Relaxed structures from a DFT study of O on Sb's site at the Sb core of the 30° Shockley partial in AlSb (F-43m)

They can include metastable forms and reference structures, such as a clean host or a free molecule. Learned potentials proposed many of the starting structures, and made any amorphous part.

The defect in the dipole's cell (Al288OSb287, charge -2, net moment 1 μB), relaxed in r2SCAN:
576
Lattice="23.3494 -21.4254 1.0394 22.1577 21.4254 -0.9375 0 0 17.4789" pbc="T T T"
Sb 13.617 10.238 -0.404
Al 16.154 11.124 -0.265
Al 31.301 11.185 -0.333
Sb 18.712 6.665 -0.218
Sb 26.311 6.68 -0.18
Al 21.243 7.555 -0.181
Al 28.825 7.579 -0.239
Sb 21.229 10.231 -0.192
Sb 28.799 10.254 -0.241
Al 23.756 11.128 -0.185
Sb 16.186 13.808 -0.235
Al 18.726 14.696 -0.155
Al 26.292 14.708 -0.177
Al 26.378 4.005 -0.122
Sb 23.77 13.802 -0.144
Sb 18.795 17.374 -0.06
Sb 26.324 17.374 -0.089
Al 21.337 18.281 -0.032
Al 29.266 -3.119 0.25
Al 14.108 -3.157 0.276
Sb 31.913 -7.57 0.421
Al 11.644 -6.682 0.438
Sb 11.611 -4.014 0.39
Sb 34.465 -3.91 0.416
Al 34.445 -6.618 0.523
Sb 9.145 -7.583 0.649
Al 6.661 -3.089 0.801
Al 37.028 -3.063 0.912
Sb 6.81 -0.424 0.917
Al 4.33 0.454 1.017
Sb 44.896 -0.463 1.174
Al 42.402 0.447 1.238
Sb 4.654 3.114 1.331
Sb 37.197 -0.4 1.37
Al 7.27 3.869 1.4
Sb 7.272 6.591 1.491
Al 37.578 4.091 1.616
Sb 37.617 6.755 1.654
Al 9.798 7.519 1.697
Sb 12.439 3.063 1.837
Sb 35.07 3.265 1.81
Al 32.585 7.643 1.802
Sb 32.566 10.304 1.826
Al 12.345 11.159 1.757
Sb 10.219 -0.538 1.875
Sb 14.91 6.674 1.868
Sb 30.093 6.693 1.936
Sb 17.432 10.243 1.934
Al 14.951 3.991 1.958
Al 30.154 4.015 2.002
Sb 22.519 6.668 2.012
Al 17.441 7.562 1.958
Al 25.04 7.561 2.005
Sb 25.015 10.234 1.997
Al 19.965 11.13 1.992
Al 27.533 11.132 1.955
Sb 19.986 13.808 2.032
Sb 27.53 13.8 1.994
Sb 32.739 -0.448 2.119
Sb 20.055 3.108 2.053
Sb 27.648 3.112 2.066
Al 22.579 3.993 2.072
Al 22.516 14.703 2.051
Sb 22.57 17.378 2.147
Al 25.1 18.288 2.12
Sb 17.652 -0.452 2.196
Sb 25.29 -0.46 2.211
Al 12.655 0.399 2.188
Al 20.173 0.435 2.193
Al 27.802 0.438 2.176
Sb 20.407 -18.297 2.398
Al 22.934 -17.397 2.364
Sb 22.999 -14.719 2.445
Al 22.989 -6.69 2.442
Sb 22.922 -4.016 2.363
Al 17.853 -3.119 2.371
Al 25.444 -3.132 2.373
Al 17.974 -13.8 2.504
Al 25.533 -13.837 2.457
Sb 25.552 -11.156 2.484
Sb 17.976 -11.13 2.525
Al 28.09 -10.28 2.534
Al 20.495 -10.248 2.48
Sb 20.469 -7.575 2.455
Sb 28.076 -7.597 2.5
Al 15.413 -6.694 2.523
Sb 15.362 -4.03 2.463
Sb 30.564 -4.014 2.477
Al 33.09 -3.075 2.531
Al 12.92 -10.222 2.638
Sb 12.891 -7.549 2.634
Al 30.607 -6.694 2.58
Al 10.354 -3.11 2.575
Al 35.056 0.725 2.62
Sb 33.169 -11.2 2.688
Sb 35.717 -7.563 2.739
Al 7.881 -6.718 2.854
Sb 7.888 -4.066 2.923
Al 38.267 -6.704 2.98
Sb 38.327 -4.022 3.072
Al 40.892 -3.142 3.174
Sb 3.111 -0.456 3.222
Al 8.101 0.424 3.151
Al 0.616 0.449 3.296
Sb 41.152 -0.471 3.407
Al 38.656 0.407 3.509
Sb 8.498 3.058 3.651
Sb 38.802 3.112 3.752
Sb 11.075 6.606 3.918
Al 36.359 7.648 3.85
Al 11.075 3.896 3.955
Al 33.866 4.192 4.004
Sb 33.825 6.833 3.994
Al 13.606 7.547 4.028
Sb 13.614 10.246 3.971
Al 31.307 11.16 4.037
Al 28.827 7.577 4.128
Sb 28.797 10.248 4.128
Al 16.153 11.136 4.108
Sb 16.178 13.822 4.14
Sb 16.256 3.11 4.173
Sb 31.422 3.116 4.174
Al 18.781 3.998 4.228
Al 26.373 3.998 4.244
Sb 18.723 6.675 4.157
Sb 26.313 6.674 4.187
Al 21.251 7.56 4.193
Sb 21.232 10.236 4.179
Al 23.757 11.129 4.187
Sb 23.769 13.804 4.227
Al 18.721 14.702 4.221
Al 26.291 14.703 4.196
Al 31.514 0.417 4.327
Sb 23.861 3.105 4.267
Sb 18.78 17.38 4.324
Sb 26.335 17.376 4.281
Al 21.321 18.284 4.347
Sb 13.886 -0.468 4.436
Sb 21.488 -0.453 4.381
Sb 29.012 -0.459 4.407
Al 16.392 0.437 4.384
Al 24.002 0.432 4.378
Sb 24.184 -18.296 4.54
Al 21.642 -3.124 4.534
Al 19.15 -17.397 4.599
Al 26.732 -17.403 4.554
Sb 26.796 -14.724 4.644
Al 21.738 -13.826 4.637
Sb 24.259 -7.585 4.638
Al 19.198 -6.684 4.636
Sb 19.133 -4.012 4.558
Sb 26.727 -4.028 4.582
Al 14.075 -3.131 4.63
Al 29.252 -3.124 4.626
Sb 19.216 -14.717 4.673
Al 29.352 -13.878 4.701
Sb 29.373 -11.18 4.725
Sb 21.752 -11.147 4.663
Al 24.28 -10.263 4.664
Al 16.714 -10.243 4.719
Sb 16.686 -7.577 4.698
Al 26.79 -6.706 4.669
Sb 14.195 -11.116 4.801
Al 31.906 -10.267 4.848
Sb 31.919 -7.566 4.789
Al 11.626 -6.66 4.835
Sb 11.567 -3.984 4.804
Sb 34.485 -3.907 4.781
Al 34.454 -6.616 4.889
Sb 9.134 -7.603 5.015
Al 6.7 -3.147 5.156
Al 35.116 0.726 5.238
Al 37.071 -3.095 5.262
Sb 6.884 -0.474 5.351
Al 4.398 0.451 5.41
Sb 44.843 -0.459 5.569
Al 42.343 0.448 5.643
Sb 37.432 -0.466 5.722
Sb 4.635 3.126 5.703
Al 7.199 3.997 5.798
Sb 7.252 6.68 5.88
Al 37.603 4.102 5.954
Sb 37.62 6.768 6.018
Sb 35.114 3.247 6.133
Al 9.803 7.536 6.07
Al 12.347 11.171 6.131
Sb 12.411 3.058 6.207
Sb 14.903 6.668 6.239
Al 32.575 7.644 6.207
Sb 32.563 10.3 6.214
Al 14.942 3.982 6.325
Al 30.14 4.014 6.341
Sb 30.084 6.69 6.308
Al 17.437 7.56 6.326
Sb 17.43 10.241 6.302
Al 27.532 11.123 6.326
Sb 20.073 3.112 6.43
Sb 27.634 3.109 6.437
Al 22.591 3.996 6.446
Sb 22.526 6.671 6.384
Al 25.045 7.559 6.373
Sb 25.014 10.232 6.367
Al 19.964 11.127 6.362
Sb 19.986 13.804 6.401
Sb 27.524 13.79 6.368
Al 22.516 14.701 6.422
Sb 32.955 -0.388 6.471
Sb 22.574 17.376 6.512
Al 25.101 18.287 6.489
Sb 17.727 -0.452 6.563
Sb 25.246 -0.466 6.597
Al 12.639 0.412 6.639
Al 20.227 0.44 6.559
Al 27.75 0.434 6.574
Al 22.923 -17.396 6.735
Sb 22.915 -4.018 6.737
Al 17.856 -3.122 6.732
Al 25.436 -3.137 6.747
Sb 20.393 -18.295 6.77
Sb 22.997 -14.718 6.814
Al 25.53 -13.828 6.829
Sb 20.462 -7.573 6.828
Al 22.984 -6.693 6.815
Sb 15.359 -4.026 6.804
Sb 30.588 -3.992 6.841
Al 17.98 -13.797 6.872
Sb 17.975 -11.128 6.898
Sb 25.555 -11.148 6.853
Al 28.095 -10.275 6.9
Al 20.494 -10.247 6.852
Sb 28.087 -7.589 6.866
Al 15.414 -6.694 6.883
Al 30.621 -6.679 6.948
Al 33.121 -3.04 6.888
Al 12.928 -10.256 7.001
Sb 12.908 -7.598 6.984
Sb 33.172 -11.187 7.06
Sb 35.716 -7.553 7.114
Al 10.383 -3.223 7.101
Al 7.876 -6.738 7.226
Sb 7.88 -4.086 7.318
Al 38.265 -6.694 7.364
Sb 38.314 -4.01 7.472
Al 40.878 -3.128 7.561
Sb 10.414 -0.637 7.559
Sb 3.116 -0.456 7.58
Al 0.629 0.452 7.648
Al 8.044 0.45 7.609
Sb 41.079 -0.45 7.834
Al 38.568 0.482 7.968
Sb 8.469 3.092 7.992
Sb 38.789 3.162 8.133
Al 36.356 7.643 8.227
Al 11.062 3.896 8.332
Al 33.863 4.071 8.349
Sb 11.07 6.607 8.29
Sb 13.614 10.246 8.34
Sb 33.848 6.744 8.356
Al 13.602 7.547 8.398
Al 31.294 11.162 8.411
Sb 16.262 3.105 8.539
Sb 31.386 3.141 8.534
Sb 18.726 6.68 8.525
Al 28.821 7.565 8.503
Sb 28.791 10.236 8.501
Al 16.156 11.13 8.478
Sb 16.189 13.814 8.509
Al 31.595 0.475 8.613
Sb 23.86 3.104 8.646
Al 18.781 4.004 8.595
Al 26.374 3.998 8.62
Sb 26.306 6.672 8.562
Al 21.253 7.563 8.563
Sb 21.232 10.239 8.551
Al 23.757 11.13 8.558
Sb 23.766 13.804 8.6
Al 18.731 14.701 8.59
Al 26.286 14.704 8.568
Sb 29.084 -0.451 8.739
Sb 18.803 17.379 8.686
Sb 26.325 17.375 8.655
Al 21.348 18.285 8.721
Sb 14.042 -0.471 8.794
Sb 21.463 -0.454 8.786
Al 16.508 0.436 8.76
Al 23.977 0.429 8.771
Sb 24.176 -18.293 8.909
Al 26.717 -17.397 8.929
Sb 19.122 -4.011 8.931
Sb 26.738 -4.027 8.949
Al 21.633 -3.125 8.908
Al 19.157 -17.393 8.98
Sb 19.218 -14.713 9.046
Sb 26.791 -14.718 9.015
Al 21.744 -13.827 9.012
Sb 21.758 -11.148 9.033
Al 24.287 -10.264 9.038
Sb 24.266 -7.585 9.007
Al 19.187 -6.684 9.01
Al 26.798 -6.708 9.039
Al 14.106 -3.144 8.995
Al 29.264 -3.12 8.988
Al 29.336 -13.843 9.098
Sb 29.366 -11.157 9.108
Al 16.704 -10.245 9.091
Sb 16.672 -7.576 9.071
Sb 14.18 -11.11 9.193
Al 31.907 -10.266 9.223
Sb 31.915 -7.566 9.163
Al 11.679 -6.802 9.224
Sb 11.67 -4.179 9.208
Sb 34.466 -3.908 9.156
Al 34.447 -6.615 9.265
Sb 9.14 -7.613 9.386
Al 6.679 -3.128 9.534
Al 37.03 -3.061 9.652
Sb 6.77 -0.451 9.779
Al 4.311 0.456 9.819
Sb 44.931 -0.462 9.953
Al 42.427 0.444 9.997
Sb 37.198 -0.399 10.107
Sb 4.617 3.126 10.073
Al 7.187 3.984 10.169
Sb 7.246 6.669 10.256
Al 37.579 4.093 10.355
Sb 37.616 6.758 10.393
Al 9.799 7.521 10.449
Sb 35.071 3.268 10.548
Al 32.583 7.643 10.547
Al 12.345 11.16 10.504
Sb 12.419 3.046 10.575
Sb 14.904 6.668 10.606
Sb 32.564 10.305 10.576
Al 14.936 3.983 10.684
Al 30.153 4.014 10.744
Sb 30.092 6.692 10.681
Al 17.436 7.56 10.696
Al 25.041 7.56 10.748
Sb 17.431 10.242 10.676
Sb 25.015 10.233 10.739
Al 19.965 11.131 10.735
Al 27.533 11.129 10.695
Sb 27.531 13.795 10.734
Sb 10.351 -0.639 10.837
Sb 20.056 3.108 10.805
Sb 27.647 3.111 10.808
Al 22.579 3.994 10.819
Sb 22.519 6.669 10.757
Sb 19.991 13.81 10.777
Al 22.524 14.707 10.799
Sb 32.737 -0.449 10.856
Al 27.799 0.436 10.916
Sb 22.591 17.383 10.895
Al 25.126 18.297 10.877
Sb 17.68 -0.452 11.014
Sb 25.287 -0.462 10.952
Al 12.74 0.395 10.955
Al 20.192 0.437 10.971
Sb 20.412 -18.297 11.143
Al 22.94 -17.401 11.118
Sb 22.921 -4.017 11.103
Al 17.86 -3.121 11.117
Al 25.444 -3.135 11.113
Sb 23.003 -14.722 11.191
Al 17.975 -13.799 11.243
Al 25.538 -13.841 11.213
Sb 25.554 -11.159 11.23
Al 20.495 -10.248 11.219
Sb 20.467 -7.575 11.192
Sb 28.077 -7.602 11.246
Al 22.989 -6.692 11.182
Sb 15.367 -4.027 11.184
Sb 30.562 -4.014 11.216
Sb 17.975 -11.129 11.265
Al 28.093 -10.287 11.292
Al 15.411 -6.693 11.267
Al 30.607 -6.695 11.322
Al 33.088 -3.075 11.27
Sb 33.17 -11.198 11.434
Al 12.926 -10.238 11.413
Sb 12.9 -7.572 11.447
Al 10.399 -3.207 11.357
Al 35.054 0.726 11.354
Sb 35.718 -7.562 11.482
Al 7.883 -6.729 11.588
Al 38.267 -6.704 11.723
Sb 7.902 -4.081 11.667
Sb 38.327 -4.022 11.813
Al 40.893 -3.143 11.917
Al 8.196 0.379 11.961
Sb 3.195 -0.457 12.061
Sb 41.15 -0.472 12.148
Al 0.677 0.441 12.085
Al 38.654 0.406 12.247
Sb 8.484 3.046 12.335
Sb 38.803 3.11 12.49
Al 36.362 7.638 12.598
Al 11.048 3.851 12.707
Al 33.866 4.191 12.744
Sb 11.071 6.573 12.663
Sb 33.826 6.832 12.736
Sb 13.61 10.227 12.713
Al 13.594 7.523 12.77
Al 31.311 11.18 12.785
Sb 16.222 3.087 12.91
Sb 31.423 3.115 12.914
Sb 18.712 6.663 12.897
Sb 26.318 6.68 12.929
Al 21.243 7.557 12.935
Al 28.831 7.587 12.871
Sb 21.233 10.234 12.921
Sb 28.803 10.261 12.871
Al 16.146 11.124 12.851
Al 23.761 11.135 12.93
Sb 16.176 13.812 12.882
Al 26.314 14.72 12.941
Sb 23.866 3.108 13.01
Al 18.756 3.985 12.971
Al 26.378 4.004 12.986
Sb 23.787 13.811 12.971
Al 18.717 14.696 12.963
Sb 26.383 17.392 13.029
Sb 21.506 -0.454 13.145
Sb 29.014 -0.46 13.145
Al 24.015 0.435 13.128
Al 31.514 0.417 13.065
Sb 18.781 17.374 13.064
Al 21.323 18.279 13.088
Al 16.333 0.421 13.182
Sb 24.198 -18.3 13.296
Al 19.152 -17.399 13.341
Al 26.75 -17.42 13.33
Sb 19.137 -4.016 13.303
Sb 26.728 -4.03 13.322
Al 21.646 -3.126 13.278
Sb 13.794 -0.482 13.279
Sb 19.217 -14.718 13.412
Sb 26.803 -14.737 13.403
Al 21.739 -13.827 13.379
Sb 21.753 -11.148 13.402
Al 24.281 -10.264 13.407
Sb 16.69 -7.574 13.44
Sb 24.26 -7.586 13.377
Al 19.203 -6.687 13.378
Al 26.79 -6.707 13.412
Al 14.091 -3.132 13.353
Al 29.252 -3.124 13.366
Al 29.358 -13.893 13.503
Sb 29.374 -11.192 13.493
Al 16.717 -10.241 13.461
Sb 31.917 -7.569 13.53
Sb 34.482 -3.909 13.52
Sb 14.204 -11.129 13.563
Al 31.905 -10.27 13.594
Al 11.62 -6.621 13.636
Al 34.451 -6.618 13.63
Sb 11.575 -3.922 13.633
Sb 9.138 -7.577 13.766
Al 6.751 -3.093 13.896
Al 37.066 -3.097 14
Al 35.111 0.725 13.972
Al 4.626 0.397 14.248
Sb 7.202 -0.482 14.295
Sb 44.835 -0.464 14.311
Al 42.337 0.449 14.382
Sb 37.425 -0.468 14.457
Sb 4.695 3.088 14.459
Al 7.293 3.851 14.598
Al 37.604 4.093 14.693
Sb 7.286 6.575 14.655
Sb 37.626 6.756 14.76
Al 9.805 7.52 14.811
Sb 35.113 3.243 14.872
Al 32.578 7.649 14.948
Al 12.343 11.162 14.869
Sb 12.271 2.823 14.969
Sb 14.85 6.568 14.976
Sb 30.087 6.696 15.048
Sb 17.409 10.198 15.041
Sb 32.566 10.307 14.956
Al 14.835 3.845 15.059
Al 30.144 4.019 15.08
Sb 22.532 6.68 15.122
Al 17.392 7.504 15.063
Al 25.055 7.58 15.113
Sb 25.04 10.26 15.107
Al 19.946 11.103 15.101
Al 27.561 11.177 15.066
Sb 19.98 13.786 15.139
Sb 27.589 13.861 15.109
Sb 32.954 -0.389 15.209
Sb 20.068 3.113 15.166
Sb 27.64 3.112 15.176
Al 22.591 4.003 15.184
Al 22.512 14.69 15.159
Sb 22.576 17.366 15.248
Al 25.106 18.279 15.222
Sb 17.715 -0.46 15.318
Sb 25.261 -0.464 15.34
Al 20.219 0.442 15.307
Al 27.761 0.437 15.315
Al 12.163 0.064 15.441
Sb 20.395 -18.296 15.513
Al 22.928 -17.399 15.482
Sb 15.357 -4.022 15.548
Sb 22.92 -4.019 15.477
Al 17.857 -3.13 15.476
Al 25.44 -3.135 15.487
Sb 22.996 -14.72 15.557
Al 17.98 -13.798 15.61
Al 25.531 -13.833 15.577
Sb 25.554 -11.152 15.596
Sb 17.978 -11.128 15.637
Al 20.496 -10.247 15.591
Sb 20.467 -7.575 15.568
Sb 28.086 -7.589 15.61
Al 15.422 -6.687 15.626
Al 22.988 -6.693 15.555
Sb 30.587 -3.993 15.581
Al 33.119 -3.041 15.627
Al 28.094 -10.276 15.653
Sb 12.915 -7.587 15.747
Al 30.619 -6.679 15.688
Sb 33.17 -11.2 15.8
Al 12.929 -10.25 15.752
Al 10.453 -2.708 15.805
O 10.551 -0.834 15.804
Sb 35.712 -7.561 15.853
Al 7.952 -6.611 15.977
Al 38.26 -6.699 16.101
Sb 8.003 -3.912 16.073
Sb 38.308 -4.015 16.209
Al 40.871 -3.132 16.295
Sb 3.121 -0.467 16.293
Al 0.637 0.455 16.369
Sb 41.06 -0.454 16.563
Al 8.99 0.002 16.658
Al 38.554 0.48 16.704
Sb 8.638 2.819 16.767
Sb 38.786 3.157 16.874
Sb 11.087 6.612 17.024
Al 36.36 7.633 16.964
Al 11.082 3.912 17.08
Al 33.864 4.067 17.087
Sb 33.851 6.74 17.093
Al 13.611 7.539 17.132
Sb 16.228 3.091 17.27
Sb 31.387 3.141 17.272
Al 18.76 3.988 17.326
Al 16.38 0.425 17.443
Al 31.6 0.476 17.354
Sb 23.865 3.108 17.381
Sb 13.877 -0.509 17.487
Sb 21.477 -0.455 17.516
Sb 29.091 -0.45 17.481
Al 23.988 0.434 17.507
Sb 24.196 -18.294 17.649
Al 21.636 -3.126 17.647
Al 19.151 -17.392 17.717
Al 26.75 -17.417 17.666
Al 21.738 -13.825 17.749
Sb 24.266 -7.583 17.746
Al 19.194 -6.687 17.75
Sb 19.125 -4.015 17.673
Sb 26.739 -4.022 17.689
Sb 19.215 -14.713 17.784
Sb 26.801 -14.734 17.752
Al 29.355 -13.881 17.836
Sb 29.372 -11.184 17.846
Sb 21.757 -11.146 17.772
Al 24.284 -10.261 17.775
Al 16.708 -10.245 17.829
Sb 16.68 -7.576 17.81
Al 26.796 -6.701 17.777
Sb 14.189 -11.122 17.926
Al 31.904 -10.271 17.959
